Within HSE06, interstitial Cl in a non-crystalline In-Ga-Zn mixed oxide (In:Ga:Zn = 2:3:1 by moles of metal) (averaged across sites) (remark: a learned potential made the glass; not checked against measurements; a lower hop is often missed; one hop doesn't show how mobile it is) is found to have a lowest Cl hopping barrier, q = -1 of 1.11 eV.
One impact of a neutral 25 eV Ne atom on bare Si(100), with buckled dimers (p(2×2)) (incident along the normal, on a line that passes 1.79 Å from Si at the top and 0.84 Å from Si 1.4 Å below the top, slab at 0 K, depths below the host's highest atom, negative above it) was studied in r2SCAN molecular dynamics (remark: one trajectory, not a mean), where its distance from the projectile to the nearest atom at 25.1 fs equals 1.40 Å, its distance from the projectile to the nearest atom at 28.5 fs equals 1.56 Å, its distance from the projectile to the nearest atom at 50.1 fs equals 1.80 Å, its distance from the projectile to the nearest atom at 87 fs equals 2.04 Å, its distance from the projectile to the nearest atom at 128.5 fs equals 2.44 Å and its distance from the projectile to the nearest atom at 167.9 fs equals 3.36 Å.